We ran r²SCAN+rVV10 on the C$_3$AsN$_3$F$_8$ (201) surface [C2/c] and found that its γ$_{surf}$ is 0.14 J/m^2.
When PbGeO3 [R-3] is calculated with DFT-r2SCAN, the electronic contribution to the dielectric constant from r2SCAN is 3.74.